Calculated properties

At the r²SCANh level, tetragonal HgZn5Si6As12 (I-4) shows a V/N of 21.8 Å^3/atom.

According to r²SCAN, hexagonal Zr2TaB6 (P6/mmm) has a theoretical density of 8.02 g/cm^3, an energy above the convex hull of competing phases of 9 meV per atom, a cohesive energy per atom of 7.22 eV/atom and a DOS(E_F) of 0.19 per eV per atom.